{"compound": "CsAtCl2", "space_group": "R-3m", "method": "r²SCAN+rVV10", "electrons per atom (filled shells, Cs 5p)": 6.0, "band centre from the valence band top (filled shells, Cs 5p) [eV]": -7.37, "electrons per atom (filled shells, At 6p)": 4.7, "band centre from the valence band top (filled shells, At 6p) [eV]": -1.71, "electrons per atom (filled shells, Cl 3p)": 5.5, "band centre from the valence band top (filled shells, Cl 3p) [eV]": -2.45}
{"compound": "cesium lanthanum cerium telluride (Cs₄La₃CeTe₈)", "space_group": "R3̄m", "method": "r²SCAN+rVV10", "electrons per atom (filled shells, Cs 5p)": 6.0, "band centre from the valence band top (filled shells, Cs 5p) [eV]": -9.02, "electrons per atom (filled shells, La 5d)": 1.8, "electrons per atom (filled shells, La 4f)": 0.2, "band centre from the valence band top (filled shells, La 4f) [eV]": -1.42, "electrons per atom (filled shells, Ce 5d)": 1.7}
{"compound": "Sc₈Ge₃PS₄", "space_group": "R3̄m", "method": "r2SCAN meta-GGA", "electrons per atom (filled shells, Sc 3d)": 1.8, "band centre from the Fermi level (filled shells, Sc 3d) [eV]": -2.85, "electrons per atom (filled shells, Ge 4s)": 1.4, "band centre from the Fermi level (filled shells, Ge 4s) [eV]": -8.49, "electrons per atom (filled shells, Ge 4p)": 3.3, "band centre from the Fermi level (filled shells, Ge 4p) [eV]": -1.95}
{"compound": "intermetallic Ti₅FeNi₄", "space_group": "P4/mmm", "method": "r2SCAN meta-GGA", "electrons per atom (filled shells, Ti 3d)": 2.9, "band centre from the Fermi level (filled shells, Ti 3d) [eV]": -2.24, "electrons per atom (filled shells, Fe 3d)": 6.9, "band centre from the Fermi level (filled shells, Fe 3d) [eV]": -2.07, "electrons per atom (filled shells, Ni 3d)": 8.8, "band centre from the Fermi level (filled shells, Ni 3d) [eV]": -2.46}